First-principles data

Task: estimate the DFT (r2SCAN) result for ScS (space group P63/mmc).
Answer: mean Sc Bader volume 10.7 Å^3 and mean S Bader volume 24.8 Å^3